DFT results

ScRhCuAl (110) in F-43m, 6.5 Å thick by DFT-r2SCAN => density of electronic states g(E) within roughly 0.2 eV on either side of the Fermi level 0.577 states/eV per atom
PdAl3 in Pnma, (100) surface, 16.8 Å film by DFT-r2SCAN => density of electronic states g(E) within roughly 0.2 eV on either side of the Fermi level 0.303 states/eV per atom
Hf₂MoPd (110) in P4/mmm, 4.7 Å thick by DFT-r2SCAN => density of electronic states g(E) within roughly 0.2 eV on either side of the Fermi level 1.105 states/eV per atom
MoPt2-type WPt₂ (010), 9.9 Å thick by r²SCAN+SOC => density of electronic states g(E) within roughly 0.2 eV on either side of the Fermi level 0.775 states/eV per atom
Zr₆SiSb₂ in P-62m by vdW-DF2 => density of electronic states g(E) within roughly 0.2 eV on either side of the Fermi level 0.447 states/eV per atom
CuAl₂Se₄ (101) in I-42m, 19.1 Å thick by SOGGA => density of electronic states g(E) within roughly 0.2 eV on either side of the Fermi level 0.581 states/eV per atom
Hf₅N₄ (100) in I4/m, 14.2 Å thick by DFT-r2SCAN => density of electronic states g(E) within roughly 0.2 eV on either side of the Fermi level 0.446 states/eV per atom
Pd₈InSn₂ (001) in Immm, 12.1 Å thick by DFT-HSE06 => density of electronic states g(E) within roughly 0.2 eV on either side of the Fermi level 0.271 states/eV per atom
BaSr₂Pd (001) in Cmcm, 20.7 Å thick by WC => density of electronic states g(E) within roughly 0.2 eV on either side of the Fermi level 0.729 states/eV per atom
Pd₅Se in C2/m by optB86b-vdW => density of electronic states g(E) within roughly 0.2 eV on either side of the Fermi level 0.773 states/eV per atom
Sr₂LaRh in R3m by DFT-PBEsol => density of electronic states g(E) within roughly 0.2 eV on either side of the Fermi level 0.685 states/eV per atom, mean Fermi speed 2.315 10⁵ m/s, isotropic shear modulus μ (Hill approximation) 8.83 GPa, VRH Young's modulus 23.24 GPa, C11 42.05 GPa, C12 14.67 GPa
Hf₆GaP₂ (10-10) in P-62m, 6.2 Å thick by DFT-PBEsol => density of electronic states g(E) within roughly 0.2 eV on either side of the Fermi level 1.367 states/eV per atom